First-principles data

Th2RuC2 in I4/mmm, no. 139 by DFT-r2SCAN → magnetic moment 0.00 μB per atom
Ca2FeN2 in C2/m, no. 12 by DFT-PBE → largest atomic moment 2.08 μB, magnetisation 0.00 T, lead of parallel spins over the best other order -88 meV per magnetic atom
VCrPt2 in P4/mmm, no. 123 by DFT-PBEsol → formation energy -0.43 eV per atom
BaPtSi3 in I4mm, no. 107 by DFT-r2SCAN → volume 19.7 Å³ per atom
Ti2SnSb3 in Cmcm, no. 63 by DFT-r2SCAN → density 7.39 g/cm³, energy above competing phases 34 meV/atom, cohesive energy 3.74 eV/atom, states at Fermi level 0.61 per eV per atom
LiHf2AsS3 in P2_1/m, no. 11 by DFT-r2SCAN → calculated band gap 0.41 eV
Tl3BS3 in C2/c, no. 15 by DFT-r2SCAN → formation energy -0.49 eV per atom
Li2CaTiO4 in Pc by r2SCAN+U → density 2.75 g/cm³, energy above competing phases 62 meV/atom
Rb2CuF6 in I4/mmm by DFT-r2SCAN → density 3.85 g/cm³, energy above competing phases -35 meV/atom, cohesive energy 3.40 eV/atom
CsFeTe2 in I-4m2 by DFT-r2SCAN → magnetic moment 0.00 μB per atom
CsCr5Te8 in C2/m, no. 12 by DFT-r2SCAN → volume 28.2 Å³ per atom
ZnCo4O8 in F-43m, no. 216 by DFT-r2SCAN → magnetic moment 0.15 μB per atom
Tl2SnF6 in P-3m1, no. 164 by r2SCAN+rVV10 → change of the mean refractive index with pressure 16.37 10⁻³ per GPa, largest stress-optic coefficient 14.66 per TPa, largest acousto-optic figure of merit for longitudinal sound 15.22 10⁻¹⁵ s³/kg
ZnCoMnTe3 in Imm2, no. 44, transition: Néel by r2SCAN linear response, mean field → mean-field Néel temperature by linear response 309 K
Dy4Ir7Sb6 in Im-3m by DFT-PBE → formation energy -0.66 eV per atom
Zr2Be4H3 in P-6m2, no. 187 by DFT-PBE → formation energy -0.30 eV per atom